First-principles data

Ti2Pt6Si7Ge (P1), far pair by AM05 => near-Fermi-level density of states (DOS, window half-width ≈ 0.4 eV) 0.501 states/eV per atom
Al2PAs (R-3m, #166) by PBE+D3(BJ) => near-Fermi-level density of states (DOS, window half-width ≈ 0.4 eV) 0.323 states/eV per atom
Zr2Ti3N5 (R-3m, #166), neutral Ti monovacancy (site 1 of 2), 40 atoms per supercell by r2SCAN => near-Fermi-level density of states (DOS, window half-width ≈ 0.4 eV) 0.339 states/eV per atom
NaLiHg (P-6m2, #187), In-on-Li substitution, 1-in-12 replacement by PBE+D3(BJ) => near-Fermi-level density of states (DOS, window half-width ≈ 0.4 eV) 0.443 states/eV per atom
Nb6InSn (Pm-3, #200) by PBE (remark: doubtful: the average over energy may be far from the value at the Fermi level itself, and can even change the other way) => near-Fermi-level density of states (DOS, window half-width ≈ 0.4 eV) 1.224 states/eV per atom
Ti2MnCo (Fm-3m, #225), W-on-Ti substitution, 1-in-16 replacement by PBEsol => near-Fermi-level density of states (DOS, window half-width ≈ 0.4 eV) 0.626 states/eV per atom, degree of spin polarisation around E_F 14.31 %, maximum local spin moment 0.321 μ_B
TaNbC2 (R-3m, #166), vanadium-on-Nb substitution, 1-in-7 replacement by r2SCAN => near-Fermi-level density of states (DOS, window half-width ≈ 0.4 eV) 0.324 states/eV per atom
BaCaGa8 (Cmmm) by LDA => near-Fermi-level density of states (DOS, window half-width ≈ 0.4 eV) 0.293 states/eV per atom